formula & symmetry & case & method & remark & WF [eV] \\
\hline
Ta3MoGa2C2 & P3m1 & (11-20) surface, 6.2 Å film & HSE06 & - & 3.80 \\
Fe$_3$Co$_2$Pt$_4$ & C2/m, no. 12 & (001) facet, 15.0 Å thick film & r²SCAN & - & 4.37 \\
MgSc2N & P63/mmc & (11-20) surface, 8.0 Å film & r²SCAN & - & 3.28 \\
Ti$_2$RuNi$_2$Al$_5$ & P4/mmm, no. 123 & (110) facet, 6.2 Å thick film & PBEsol & - & 4.44 \\
Mg$_8$In$_3$ & C2/m, no. 12 & (100) facet, 4.8 Å thick film & r²SCAN & - & 3.68 \\
In$_2$Ga$_4$Te$_3$S$_3$ & - & Sb$_{Te}$ (next to 1 Ga and 2 In) in a sheet, 16.7% Sb doping & HSEsol & doubtful & 5.66 \\
Y$_3$PtPd$_2$Sn$_3$ & P$\bar{6}$2m, no. 189 & (10$\bar{1}$0) facet, 12.9 Å thick film & HSE06 & - & 3.10 \\
SrCaGa$_2$ & Amm2, no. 38 & (110) facet, 9.1 Å thick film & r²SCAN & - & 3.02 \\